Task: estimate the PET-OMat-S (machine-learned potential) result for Pd6MnHf (space group P4/mmm).
Answer: single-crystal elastic constant C44 92.74 GPa, Poisson's ratio (Hill) 0.306, polycrystalline longitudinal sound velocity 4.534 km/s, isotropic aggregate VS 2.395 km/s and θD from elastic constants 319.1 K

Task: estimate the PET-MAD-S 1.6 (machine-learned potential) result for AuInRb2H6 (space group I4/mmm).
Answer: single-crystal elastic constant C44 27.70 GPa, Poisson's ratio (Hill) 0.180, polycrystalline longitudinal sound velocity 3.459 km/s, isotropic aggregate VS 2.160 km/s and θD from elastic constants 288.0 K

Q: What does optPBE-vdW give for Ga2Mg2Te2Se3 (space group P-3m1)?
A: The single-crystal elastic constant C44 is 10.06 GPa and the Poisson's ratio (Hill) is 0.289.

Task: estimate the MACE-MPA-0 (machine-learned potential) result for AlCuSiTe4 (space group I-4).
Answer: single-crystal elastic constant C44 24.45 GPa, Poisson's ratio (Hill) 0.277, polycrystalline longitudinal sound velocity 3.372 km/s, isotropic aggregate VS 1.873 km/s and θD from elastic constants 199.3 K

Task: estimate the PET-OMat-S (machine-learned potential) result for Fe5Si (space group P-62m).
Answer: single-crystal elastic constant C44 90.29 GPa, Poisson's ratio (Hill) 0.171, polycrystalline longitudinal sound velocity 5.526 km/s, isotropic aggregate VS 3.482 km/s and θD from elastic constants 518.3 K

Q: What does MACE-MPA-0 (machine-learned potential) give for Zr8Mg (space group P6/mmm)?
A: The single-crystal elastic constant C44 is 28.33 GPa, the Poisson's ratio (Hill) is 0.318, the polycrystalline longitudinal sound velocity is 4.713 km/s, the isotropic aggregate VS is 2.434 km/s and the θD from elastic constants is 285.7 K.

Task: estimate the Stillinger-Weber (force field) result for Zn3HgSe3Te (space group R3m).
Answer: single-crystal elastic constant C44 19.44 GPa, Poisson's ratio (Hill) 0.327, polycrystalline longitudinal sound velocity 4.006 km/s, isotropic aggregate VS 2.031 km/s and θD from elastic constants 230.7 K

Task: estimate the PET-MAD-S 1.6 (machine-learned potential) result for RbNaAg2Te2 (space group P-3m1).
Answer: single-crystal elastic constant C44 11.93 GPa, Poisson's ratio (Hill) 0.264, polycrystalline longitudinal sound velocity 2.887 km/s, isotropic aggregate VS 1.635 km/s and θD from elastic constants 174.3 K